We ran r2SCAN+rVV10 on Ag4Br5F2 [C2/m] and found that its net spin moment is 0.00 Bohr magnetons per atom.
When La3CS2 [#15] is calculated with DFT (r2SCAN), the formation energy from the elements is -1.71 eV per atom.
When PbReO4Cl [#12] is calculated with r2SCAN+rVV10, the NN Re–O separation is 1.72 angstrom, the NN Pb–O separation is 2.53 angstrom and the NN Pb–Cl separation is 2.71 angstrom.
When Pt3In2Bi [Cmcm] is calculated with DFT (r2SCAN), the elastic modulus c44 is 58.7 GPa, the elastic modulus c55 is 55.1 GPa and the elastic modulus c66 is 16.5 GPa.
We ran r2SCAN shifted to the HSE06 gap on Ba3SmRhO6 [#167] (remark: 4f levels left out) and found that its E_onset (direct absorption, α = 1/μm) is 3.79 eV, its calculated absorption onset relative to the band gap is 0.09 eV, its E_onset (direct absorption, α = 10/μm) is 3.99 eV, its direct absorption coefficient at 589 nm is 0.00 per μm and its ideal solar cell efficiency η (thickness L = 0.5 μm, direct absorption) is 0.3 %.
When Ba2CaCeGd2Cu2Ti2O14 [P4mm] is calculated with r2SCAN+U, the number of electrons in occupied 3d states per Ti atom is 1.9, the barycentre of the filled part of the Ti 3d band referenced to the valence band edge E_v is -4.05 eV, the number of electrons in occupied 2p states per O atom is 5.0 and the barycentre of the filled part of the O 2p band referenced to the valence band edge E_v is -2.89 eV.
We ran DFT (r2SCAN) on La2In3Si2 [#12] and found that its hyperbolic bandwidth is 0.00 eV and its average interband ε₂ between 800 and 2500 nm is 45.
When FeRh5Ga6 [#71] is calculated with DFT (r2SCAN) (remark: metallic, and in good metals electrons carry most of the heat), the ratio of bulk to shear moduli (K/G) is 2.39, the speed of longitudinal sound waves is 5.42 km s⁻¹, the transverse speed of sound is 2.81 km s⁻¹, the v_m is 3.14 km s⁻¹, the Θ_D is 395 K and the theoretical minimum κ_L is 1.1 W/m·K.
When MgHf2Rh4Sn [R-3m] is calculated with DFT (r2SCAN), the reflectance (λ = 450 nm) is 42 %, the reflectance (λ = 550 nm) is 38 %, the reflectance (λ = 633 nm) is 46 % and the reflectance (λ = 650 nm) is 47 %.
We ran r2SCAN+rVV10 on AgCu2TeSe4 [#121] and found that its perceptual lightness L* is 72, its CIELAB a* (+ red, − green) is -1, its b* value is 9 and its CIELAB chroma C* is 9.
We ran DFT (r2SCAN) on Sr2MnN3 [#64] and found that its Néel temperature T_N is 65 K, its T_MF is 164 K, its Curie–Weiss temperature is -156 K, its total magnon bandwidth W_mag is 50 meV and its maximum magnon velocity v_max is 22 km s⁻¹.
When RaPb2O2Te [#11] is calculated with r2SCAN+rVV10, the electron effective mass for density of states calculations is 0.93 m_0, the conduction band effective density of states N_c at 300 K is 2.2e+19 cm⁻³, the CB1–CB2 separation is 0.25 eV, the m_h* is 0.90 m_0, the density of states effective mass of holes is 2.2 m_0 and the 300 K effective density of valence-band states N_V is 8.2e+19 cm⁻³.